Computed values

| formula | symmetry | method | lowest q = 0 optical phonon frequency ν_opt (minus sign if imaginary) [cm⁻¹] | mean electronic dielectric constant ε∞ | polarization-averaged long-wavelength refractive index | refractive index difference ne − no |
|---|---|---|---|---|---|---|
| LiAgGa2S4 | I-4 | DFT (r2SCAN) | 62.27 | 5.347 | 2.312 | -0.003 |